DFT results

According to r2SCAN, VCrRh6 [P63/mmc] has a crystal density of 11.10 g/cm^3, an energy relative to the most stable decomposition products of 31 meV atom⁻¹, a cohesive energy of 5.36 eV/atom and a DOS(EF) of 0.85 per eV per atom. At the r2SCAN+rVV10 level, K3Sc3Zr2O10 [Cm] shows a crystal density of 3.57 g/cm^3 and a cohesive energy of 6.42 eV/atom. At the r2SCAN+U+rVV10 level, LiMnO2 [Pnma] shows a crystal density of 4.28 g/cm^3 and an energy relative to the most stable decomposition products of 59 meV atom⁻¹. In the lab, LiMnO2 (orthorhombic, Pmmn) shows a density of 4.2 g/cm³. At the r2SCAN level, Sr5Ni2O4Cl6 [I4/mmm] shows a crystal density of 3.80 g/cm^3, an energy relative to the most stable decomposition products of 71 meV atom⁻¹ and a cohesive energy of 4.65 eV/atom. According to r2SCAN, Li2Mg5Ge3 [P3m1] has a crystal density of 3.01 g/cm^3, an energy relative to the most stable decomposition products of 6 meV atom⁻¹ and a cohesive energy of 2.69 eV/atom. According to r2SCAN, YAgSn [P63mc] has a crystal density of 7.34 g/cm^3, an energy relative to the most stable decomposition products of -80 meV atom⁻¹, a cohesive energy of 4.08 eV/atom and a DOS(EF) of 0.13 per eV per atom. According to r2SCAN, CaGe(BO3)2 [P-31c] has a crystal density of 3.81 g/cm^3, an energy relative to the most stable decomposition products of 12 meV atom⁻¹ and a cohesive energy of 6.13 eV/atom. At the r2SCAN level, SiB2O5 [I-4] shows a crystal density of 1.09 g/cm^3, an energy relative to the most stable decomposition products of 66 meV atom⁻¹ and a cohesive energy of 6.56 eV/atom. According to r2SCAN+U, K2MnPdF6 [P4/mmm] has a crystal density of 3.89 g/cm^3 and an energy relative to the most stable decomposition products of 57 meV atom⁻¹. According to r2SCAN, LiMnSi [P4/nmm] has a crystal density of 3.21 g/cm^3, an energy relative to the most stable decomposition products of 148 meV atom⁻¹, a cohesive energy of 3.34 eV/atom and a DOS(EF) of 0.27 per eV per atom. At the r2SCAN level, Cs2Ag2F11 [Cm] shows a crystal density of 3.89 g/cm^3, an energy relative to the most stable decomposition products of 53 meV atom⁻¹ and a cohesive energy of 2.67 eV/atom. At the r2SCAN+rVV10 level, KReN2 [P63/mmc] shows a crystal density of 8.89 g/cm^3, an energy relative to the most stable decomposition products of 29 meV atom⁻¹ and a cohesive energy of 5.01 eV/atom. According to r2SCAN, Mn2Sc2O7 [Fd-3m] has a crystal density of 4.72 g/cm^3, an energy relative to the most stable decomposition products of -26 meV atom⁻¹ and a cohesive energy of 6.00 eV/atom. At the BEEF-vdW level, YReOs2B2 [Cmmm] shows a crystal density of 13.69 g/cm^3 and a DOS(EF) of 0.61 per eV per atom. According to LAK, Li4BeP2 [P-4m2] has a crystal density of 1.84 g/cm^3 and an energy relative to the most stable decomposition products of 171 meV atom⁻¹. At the r2SCAN level, RbMoS2 [R-3m] shows a crystal density of 4.49 g/cm^3 and a cohesive energy of 4.04 eV/atom. According to r2SCAN+rVV10, Rb6AsI3 [R-3c] has a crystal density of 3.41 g/cm^3 and a cohesive energy of 2.36 eV/atom. At the r2SCAN level, NbAu5Ga2 [Pbam] shows a crystal density of 13.90 g/cm^3, an energy relative to the most stable decomposition products of 77 meV atom⁻¹, a cohesive energy of 3.75 eV/atom and a DOS(EF) of 0.46 per eV per atom. At the PBE level, Gd2S3 [Pnma] shows a crystal density of 6.11 g/cm^3 and a cohesive energy of 5.41 eV/atom. Experimentally, it has a density of 6.15 g/cm³ (orthorhombic). According to r2SCAN, Ti3NiSi8 [P4/mmm] has a crystal density of 3.84 g/cm^3, an energy relative to the most stable decomposition products of 137 meV atom⁻¹, a cohesive energy of 5.03 eV/atom and a DOS(EF) of 0.47 per eV per atom. At the r2SCAN level, CaZrSi [P4/nmm] shows a crystal density of 3.60 g/cm^3, an energy relative to the most stable decomposition products of 179 meV atom⁻¹, a cohesive energy of 4.67 eV/atom and a DOS(EF) of 0.94 per eV per atom. At the r2SCAN level, gunningite (ZnSO4·H2O) shows a crystal density of 3.36 g/cm^3, an energy relative to the most stable decomposition products of -26 meV atom⁻¹ and a cohesive energy of 4.02 eV/atom. When ZnSO4·H2O (C2/c) is measured, the density is 3.195 g/cm³ (gunningite, synthetic). At the r2SCAN+rVV10 level, NH4VHCl2 [Cmcm] shows a crystal density of 2.21 g/cm^3 and a cohesive energy of 3.43 eV/atom. According to r2SCAN+rVV10, AgFeCl3 [C2221] has a crystal density of 4.42 g/cm^3, an energy relative to the most stable decomposition products of 59 meV atom⁻¹ and a cohesive energy of 3.30 eV/atom.